crystal; space group; case; theory; remark; result
LiAgZn4Al2O8 (11-1); Pc, no. 7; -; DFT-r2SCAN; -; surface energy 0.91 J/m²
As7P; R3m, no. 160; -; r²SCAN+D4; -; formation energy 0.02 eV per atom
Sr3PbSe3S; Pm-3m, no. 221; -; r²SCAN+rVV10; -; "binding energy of a hydrogen-like donor 2.1 meV; orbital radius of a hydrogen-like donor 65.8 Å; static permittivity that screens a point charge 49.8"
Fe5Pt4; I4/mmm, no. 139; -; DFT-r2SCAN; -; volume 13.8 Å³ per atom
Li2RhBi (110); F-43m, no. 216; -; DFT-r2SCAN; on (110), O next to Li, H to Rh; energy of H2O's fragments side by side in r2SCAN -1.67 eV
Rh6CdIn5; Cmmm, no. 65; -; DFT-r2SCAN; -; net magnetic moment 0.00 μB per atom
Mg5O4(OH)F; P-3m1; (0001) surface, against: CdTe; HSE06, as a correction to r²SCAN+rVV10; -; "ionisation energy by HSE06 9.92 eV; electron affinity by HSE06 6.99 eV"
Ni26Pt5AuGe31B (011); Pm, no. 6; slab: large; DFT-r2SCAN; -; "adsorption energy of H2O by r2SCAN -0.40 eV; adsorption energy of NH3 by r2SCAN -0.79 eV; adsorption energy of H2O less that of NH3 by r2SCAN 0.39 eV"